Calculated properties

According to Boltzmann transport at a constant relaxation time (r2SCAN's bands fitted to HSE06's, with spin-orbit coupling), In3AsTe3 (R3m) (temperature: 300, bands: hse06, doping: 19) has a thermoelectric power from the band structure alone for 10¹⁹ holes/cm³ at 300 K of 339 μV/K, a conductivity effective mass m*_c for 10¹⁹ cm⁻³ p-type doping at 300 K of 0.84 m0, a Fermi surface complexity factor at a hole concentration of 10¹⁹ cm⁻³ and 300 K of 2.1, a maximum p-type power factor at 300 K (τ = 10 fs) of 8.3 μW/(cm K²), a doping-optimized p-type power factor along the most favorable axis at 300 K for a 10 fs scattering time of 9.3 μW/(cm K²) and a peak σS² along the most favourable axis relative to σS² along the least favourable axis at equal p-type doping (300 K) of 1.2.